r2SCAN+rVV10 gives amorphous 60ZnO-20GeO2-20WO3 (mol%) (remark: a learned potential made the glass; this method failed its lab check; its conductivities tend to be low) an Allen–Feldman thermal conductivity κAF at 300 K of 0.633 W/(m·K) and a thermal diffusivity a (T = 300 K) of 0.262 mm²/s. r2SCAN+rVV10 predicts that amorphous Sb42Se58 (remark: a learned potential made the glass) has a harmonic specific heat at 500 K of 0.254 J g⁻¹ K⁻¹ and a harmonic specific heat at 600 K of 0.255 J g⁻¹ K⁻¹. HSE predicts that Fe on Si's site in amorphous Si4O5N2 (mean over sites) (remark: this method failed its lab check in oxides; a learned potential made the glass; HSE06 spreads holes too much in silica; only 1 of 6 sites gave a value) has a Hubbard correlation energy U_eff of the center with charge 0 of 1.58 eV. HSE predicts that amorphous 79.5SiO2-20.5La2O3 (mol%) (remark: a learned potential made the glass) has a calculated Eg including tail states of 5.879 eV. r2SCAN+rVV10 predicts that amorphous Ge27Se50S23 (remark: a learned potential made the glass) has a gravimetric density of 3.655 g/cc, an elastic modulus (E) of 12.807 GPa, a mean coordination number (MCN) of 2.540, a bond length (mean) of 2.323 Å and a per-atom formation energy of -0.184 eV per atom. r2SCAN with HSE06's shift gives amorphous Hf32Ta27Bi24Zr17 oxide (remark: a learned potential made the glass) a calculated Tauc-plot optical bandgap of 4.310 eV and an index of refraction (n) for 633 nm light of 2.179. r²SCAN predicts that Cu in an interstitial position in amorphous La40O60 (site-averaged, EF at VBM, μ_Cu from fcc Cu) (remark: the same calculation in HSE06 failed its lab check; a learned potential made the glass) has a formation energy of the +3 charge state of -2.38 eV, a formation energy of the +2 charge state of -1.99 eV, a formation energy of the +1 charge state of -1.16 eV, a formation energy of the 0 charge state of 2.06 eV and a formation energy of the -1 charge state of 4.98 eV. r2SCAN+rVV10 gives amorphous 27.4Ga2O3-38.2GeO2-34.4ZnO (mol%) (remark: a learned potential made the glass) a harmonic specific heat at 500 K of 0.590 J g⁻¹ K⁻¹ and a harmonic specific heat at 600 K of 0.611 J g⁻¹ K⁻¹. r2SCAN+rVV10 gives amorphous Si78Zr22 oxynitride with 76% N (remark: a learned potential made the glass) a site-averaged N Born charge of -2.60 e, a site-averaged O Born charge of -2.22 e, a site-averaged Si Born charge of 3.37 e and a site-averaged Zr Born charge of 4.59 e. r2SCAN+rVV10 predicts that amorphous 20.5Al2O3-37.3GeO2-36.1SiO2-6SrO (mol%) (remark: a learned potential made the glass) has a clamped-ion relative permittivity of 2.55 and a static dielectric constant of 6.04. r2SCAN+rVV10 predicts that amorphous Si52B7N23H18 (mass density 2.011 g cm⁻³) (remark: a learned potential made the glass) has a minimum thermal conductivity κ_min at 300 K from the Cahill model of 1.1 W/(m·K), a high-T Cahill-Watson-Pohl minimum thermal conductivity of 1.4 W/(m·K), a longitudinal sound velocity of 7.16 km/s and a transverse elastic wave velocity of 4.25 km/s. r2SCAN+rVV10 gives amorphous C54Si46 at 2.310 g/cm³ (remark: a learned potential made the glass; this method failed its lab check; its conductivities tend to be low) an Allen–Feldman thermal conductivity κAF at 300 K of 1.05 W/(m·K) and a thermal diffusivity a (T = 300 K) of 0.577 mm²/s.